Computed values

| formula | space group | functional | result |
|---|---|---|---|
| tetragonal Ni₂LuGe₂ | No. 139 | r2SCAN | states at the Fermi level per eV per atom of its element (Lu 5d) 0.64; states at the Fermi level per eV per atom of its element (Lu 4f) 0.002; states at the Fermi level per eV per atom of its element (Ni 3d) 0.74; states at the Fermi level per eV per atom of its element (Ge 4s) 0.037; states at the Fermi level per eV per atom of its element (Ge 4p) 0.30 |
| monoclinic Na₃InP₂O₈ | No. 12 | r2SCAN | shear modulus 44.8 GPa; Young's modulus 113 GPa; Poisson ratio 0.27; density 3.74 g/cm³; hydrostatic bulk modulus 80.4 GPa; universal anisotropy index 0.59 |